Calculated properties

Compound & Symmetry & Functional & Remark & Energy of mixing from Bi2Se3 and As2Se3 in the Pnma structure [meV/atom] \\
\hline
Bi$_3$As$_5$Se$_{12}$ & Pm, monoclinic & r²SCANh & doubtful: it includes the strain energy of another functional's geometry & 24.38 \\